Calculated properties

- Tl2CO (P3m1): SevenNet-l3i5 (machine-learned potential) lowest optical-branch frequency at the BZ center (negative for an imaginary mode) 45.03 cm⁻¹
- GaAlAsSb (R3m), (0001) in-plane biaxial strain of +2%: PBE lowest optical-branch frequency at the BZ center (negative for an imaginary mode) 52.92 cm⁻¹
- cesium fluorosilicate (Fm-3m), using the Tl2SiF6 cell parameters: PBEsol lowest optical-branch frequency at the BZ center (negative for an imaginary mode) 84.67 cm⁻¹, average electronic part of the relative permittivity 2.229, isotropically averaged refractive index n(λ → ∞) 1.493, extraordinary minus ordinary refractive index 0.000; vs measured: unstrained Cs2SiF6 (cubic, Fm-3m): refractive index = 1.391 (at 589 nm)
- SnSi4C5 (P3m1): PBEsol lowest optical-branch frequency at the BZ center (negative for an imaginary mode) 102.4 cm⁻¹
- TaMnP (P4/nmm): PET-OMat-S (machine-learned potential) lowest optical-branch frequency at the BZ center (negative for an imaginary mode) 99.34 cm⁻¹
- LaYAl2O6 (Imm2): PBE lowest optical-branch frequency at the BZ center (negative for an imaginary mode) 17.91 cm⁻¹
- SnSi7 (R3), at 4.5 GPa: PBEsol lowest optical-branch frequency at the BZ center (negative for an imaginary mode) 52.79 cm⁻¹
- hexagonal gallium(III) nitride, ε_[1-100] = -2%, uniaxial: Stillinger-Weber (force field) lowest optical-branch frequency at the BZ center (negative for an imaginary mode) 170.9 cm⁻¹
- SbBN2 (R3m): MACE-MPA-0 (machine-learned potential) lowest optical-branch frequency at the BZ center (negative for an imaginary mode) 159.6 cm⁻¹
- Pb2HgSe3 (P-3m1): LDA lowest optical-branch frequency at the BZ center (negative for an imaginary mode) 48.41 cm⁻¹
- Li2ClF (P4/mmm), ε_[100] = -1.5%, uniaxial: PET-OMAD-S (machine-learned potential) lowest optical-branch frequency at the BZ center (negative for an imaginary mode) -265.1 cm⁻¹
- bismuth(III) telluride (R-3m), (0001) biaxial strain, ε∥ = +2.4%, ε⊥ = 0: PBE+D3(BJ) lowest optical-branch frequency at the BZ center (negative for an imaginary mode) 38.91 cm⁻¹
- cubic double perovskite barium yttrium tantalate: PBE (remark: doubtful) lowest optical-branch frequency at the BZ center (negative for an imaginary mode) -86.23 cm⁻¹
- NbZn2 (Fd-3m): PET-MAD-S 1.6 (machine-learned potential) lowest optical-branch frequency at the BZ center (negative for an imaginary mode) 101.0 cm⁻¹
- NiAgCu2 (P4/mmm): MACE-MPA-0 (machine-learned potential) lowest optical-branch frequency at the BZ center (negative for an imaginary mode) 116.3 cm⁻¹
- Li2SbNbO6 (R-3): PBEsol lowest optical-branch frequency at the BZ center (negative for an imaginary mode) 123.1 cm⁻¹
- tetradymite-type Sb2SeTe2 (R-3m), +1.5% shear strain between [11-20] and [0001]: SevenNet-l3i5+D3(BJ) (machine-learned potential) lowest optical-branch frequency at the BZ center (negative for an imaginary mode) 41.39 cm⁻¹
- CsRbSnF6 (P3m1): PET-MAD-S 1.6 (machine-learned potential) lowest optical-branch frequency at the BZ center (negative for an imaginary mode) 55.27 cm⁻¹
- FeSi-type cobalt monosilicide, ε_[001] = +1%, uniaxial: MACE-MPA-0 (machine-learned potential) lowest optical-branch frequency at the BZ center (negative for an imaginary mode) 171.7 cm⁻¹
- Pt3Fe (Pm-3m), on the lattice of Ni3Fe: EAM (force field) lowest optical-branch frequency at the BZ center (negative for an imaginary mode) 132.0 cm⁻¹
- Hf2ZrS2Se4, two-dimensional crystal, uniaxial strain εyy = +2.25%, y in-plane and ⊥ shortest lattice vector: PBEsol lowest optical-branch frequency at the BZ center (negative for an imaginary mode) 49.70 cm⁻¹
- Y2AsTe2S (P-3m1): SevenNet-0 (machine-learned potential) (remark: doubtful: it relaxed to a cell whose proportions differ from the given one's by over 8%) lowest optical-branch frequency at the BZ center (negative for an imaginary mode) 34.23 cm⁻¹
- CrIr3 (Pm-3m): PBEsol lowest optical-branch frequency at the BZ center (negative for an imaginary mode) 125.7 cm⁻¹
- B2Al3As3Sb2 (R3m): MACE-MPA-0 (machine-learned potential) lowest optical-branch frequency at the BZ center (negative for an imaginary mode) 44.45 cm⁻¹
- MoNi (P4/mmm), +1.6% biaxial strain in the (001) plane, other dimensions held: PBEsol lowest optical-branch frequency at the BZ center (negative for an imaginary mode) 173.1 cm⁻¹
- MnRh2Sn (Fm-3m), using the MnRh2Ge cell parameters: PBEsol lowest optical-branch frequency at the BZ center (negative for an imaginary mode) 200.4 cm⁻¹
- V3Fe (Fm-3m), using the V3Mo cell parameters: PBEsol lowest optical-branch frequency at the BZ center (negative for an imaginary mode) 209.0 cm⁻¹
- copper niobium selenide (P-43m), using the Cu3NbS4 cell parameters: PBEsol lowest optical-branch frequency at the BZ center (negative for an imaginary mode) 72.34 cm⁻¹, average electronic part of the relative permittivity 8.997, isotropically averaged refractive index n(λ → ∞) 2.999, extraordinary minus ordinary refractive index 0.000
- ordered ZnS0.5Se0.5 (P-4m2), (001) in-plane biaxial strain of +2%: PBE lowest optical-branch frequency at the BZ center (negative for an imaginary mode) 83.73 cm⁻¹, average electronic part of the relative permittivity 6.664, isotropically averaged refractive index n(λ → ∞) 2.582
- Pb3SnTi2O9 (P4/mmm): PBE lowest optical-branch frequency at the BZ center (negative for an imaginary mode) -210.2 cm⁻¹
- Ba2ZrSnO6 (P4/mmm): PBEsol lowest optical-branch frequency at the BZ center (negative for an imaginary mode) 82.28 cm⁻¹, average electronic part of the relative permittivity 4.700, isotropically averaged refractive index n(λ → ∞) 2.168, extraordinary minus ordinary refractive index -0.007
- InScO3 (P63/mmc): PBE lowest optical-branch frequency at the BZ center (negative for an imaginary mode) 68.79 cm⁻¹, average electronic part of the relative permittivity 4.676, isotropically averaged refractive index n(λ → ∞) 2.162, extraordinary minus ordinary refractive index -0.017